Simulation summary

Compound & Symmetry & expt. & Functional & Remark & Result \\
\hline
GaVF6 & R-3, no. 148 & - & r2SCAN+rVV10 & - & energy of formation -3.1 eV/atom \\
SrTi6O13 & P-1, no. 2 & - & r2SCANh & - & computed least direct gap 4.10 eV; computed band gap with spin-orbit coupling 4.09 eV; density 4.33 g/cm³; energy above competing phases 17 meV/atom \\
xanthoconite Ag3AsS3 & - & Ag3AsS3 (proustite, R3c): electronic permittivity = 6.3 (along c, 295 K) & DFT (r2SCAN) & - & electronic permittivity by r2SCAN 6.84 \\
NaGaSi2O6 clinopyroxene & - & - & DFT (r2SCAN) & - & energy of formation -2.7 eV/atom \\
Sm3CuSiS7 & P6_3, no. 173 & - & r2SCAN+rVV10 & - & bulk modulus 78 GPa \\
Zn8Te7S & F-43m, no. 216 & - & hybrid DFT (HSE06) & - & volume 28 Å³/atom \\
PrInO3 perovskite & - & - & DFT (r2SCAN) & - & volume 14 Å³/atom \\
GaAl3P4 & P-43m & - & r2SCAN+rVV10 & - & density 2.80 g/cm³; energy above competing phases 3 meV/atom; cohesive energy 4.23 eV/atom \\
Ba2AsCl & R-3m, no. 166 & - & r2SCAN+rVV10 & - & density 4.45 g/cm³; energy above competing phases -17 meV/atom; cohesive energy 4.24 eV/atom \\
CuZnW2O8 & P-1 & - & r2SCAN+U & the magnetic order is undecided & largest atomic moment 0.70 μB; magnetisation 0.09 T; lead of parallel spins over the best other order -1 meV per magnetic atom \\
V12O29 & Pm, no. 6 & - & r2SCAN+U & - & density 3.38 g/cm³; energy above competing phases 24 meV/atom; states at Fermi level 0.08 per eV per atom \\
Mg3Se2S & Cc, no. 9 & - & hybrid DFT (HSE06) & - & computed band gap 3.8 eV \\